ordered Cd<sub>0.4</sub>Hg<sub>0.6</sub>S<sub>0.4</sub>Se<sub>0.6</sub> in No. 8, -2.4% biaxial strain in the (100) plane
functional: r2SCAN
E(ε) − E(0): 7.149 meV/atom
mean in-plane normal stress in the tension-positive convention: -1.637 GPa

C<sub>12</sub>H<sub>24</sub>N<sub>2</sub>Te<sub>2</sub> in No. 2
functional: rVV10
modulus of rigidity (Hill average): 3.84 GPa
isotropic Young's modulus in the Voigt–Reuss–Hill (VRH) scheme: 10.32 GPa
Poisson's ratio (Hill): 0.344

Co2IrPd in P21/m
functional: r2SCAN
volume per atom: 13.0 A^3/atom

intermetallic Ta<sub>3</sub>CoAu<sub>2</sub>Zn<sub>6</sub> in No. 65
functional: PBEsol
remark: not the ground state
longitudinal sound speed in the polycrystalline material: 4.280 km s⁻¹
aggregate shear-wave velocity V<sub>S</sub>: 2.127 km s⁻¹
Debye characteristic temperature from elastic data: 289.4 K